{"compound": "intermetallic LiIrIn2", "space_group": "Fm-3m", "system": "H interstitial defect", "method": "r2SCAN+rVV10", "single-atom hydrogen binding energy in the host [eV]": -0.44, "relaxation volume of one H interstitial [Å3]": 4.5, "difference in total cell magnetic moment (with minus without one interstitial H atom) [Bohr magnetons]": 0.00}
{"compound": "B3NbO6", "space_group": "Pm", "method": "DFT (r2SCAN)", "largest atom-resolved magnetic moment [Bohr magnetons]": 0.61, "saturation magnetization [T]": 0.00, "energy of the lowest non-ferromagnetic order relative to the ferromagnetic state [meV per magnetic atom]": -19}
{"compound": "BaSe4Si2Sr4", "space_group": "P2_1/m", "method": "DFT (r2SCAN)", "compression modulus [GPa]": 39}
{"compound": "magnesium hexafluorozirconate", "space_group": "R-3", "method": "hybrid DFT (HSE06)", "calculated min. direct gap [eV]": 9.26}